First-principles data

r2SCAN run on Ca4Cu2Zn3 (C2/m) finished: imaginary dielectric function ε2 (interband only) at 0.5 eV = 96, imaginary dielectric function ε2 (interband only) at 0.75 eV = 65, imaginary dielectric function ε2 (interband only) at 1 eV = 37, imaginary dielectric function ε2 (interband only) at 1.25 eV = 24, imaginary dielectric function ε2 (interband only) at 1.5 eV = 16, imaginary dielectric function ε2 (interband only) at 2 eV = 7.5
r2SCAN+rVV10 run on K2MgHfTe4 (P2/m) finished: electric field gradient (EFG) Vzz at magnesium nuclei = 0.71 ×10²¹ V/m², EFG asymmetry parameter η at the Mg site = 0.01, absolute value of the nuclear quadrupole coupling constant of magnesium = 3.42 MHz, highest Mg NQR frequency = 1.02 MHz, electric field gradient (EFG) Vzz at hafnium nuclei = -9.51 ×10²¹ V/m², EFG asymmetry parameter η at the Hf site = 0.32
r2SCAN + SOC run on SrZr(AsO4)2 (P-3m1) finished: valence-band spin splitting Δv = 0.00 meV, α (VB spin splitting) = 0.00 eV Å, SOC-induced conduction-band spin splitting = 0.00 meV, coefficient α of the linear-in-k spin splitting in the conduction band = 0.00 eV Å
r2SCAN run on Nb5SnB2 (I4/mcm) finished: average atomic basin volume of niobium from Bader analysis = 15.4 Å3, average atomic basin volume of tin from Bader analysis = 23.0 Å3, average atomic basin volume of boron from Bader analysis = 11.7 Å3